Crystal & Space group & Case & Theory & Lowest optical phonon at the zone centre (negative if imaginary) [cm⁻¹] \\
\hline
orthorhombic MoZr$_2$TiN$_2$ & Amm2 & - & PET-OMat-S (machine-learned potential) & 71.67 \\
tetragonal CO$_2$ & P4$_2$/mnm & at p = 2 GPa & rVV10 & 127.2 \\